Calculations on Zr2PtNiSn2 in R3m with DFT-PBEsol yield a hole effective mass m_h* harmonically averaged over directions of 0.593 mₑ.

With DFT-r2SCAN, we obtain for SiO₂ in C222₁ (-4.5% biaxial strain parallel to (100), zero out-of-plane strain) (remark: doubtful) a hole effective mass m_h* harmonically averaged over directions of 2.179 mₑ.

Calculations on orthorhombic MgGeN₂ in Pna2₁ (under uniaxial strain of +2% in the [010] direction) with DFT-PBE yield a hole effective mass m_h* harmonically averaged over directions of 0.560 mₑ.

With DFT-PBE, we obtain for HgPb₂B₂O₆ in R-3m (remark: doubtful) a hole effective mass m_h* harmonically averaged over directions of 2.094 mₑ.

With r²SCAN+D3(BJ), we obtain for BiTeF in P63mc a hole effective mass m_h* harmonically averaged over directions of 0.451 mₑ.

Calculations on Al₂Ga₄P₃Sb₃ in P-4m2 (under uniaxial strain of -1.2% in the [110] direction) with PW91 (remark: doubtful: the gap is so narrow that the bands may be inverted) yield a hole effective mass m_h* harmonically averaged over directions of 0.091 mₑ.

Calculations on Ti₂ZrSr₃O₉ in P4/mmm ((110) in-plane biaxial strain of +1%) with DFT-r2SCAN (remark: doubtful) yield a hole effective mass m_h* harmonically averaged over directions of 1.437 mₑ.

Calculations on an isolated sheet of BiSbI₆ with DFT (LDA) yield a hole effective mass m_h* harmonically averaged over directions of 2.508 mₑ.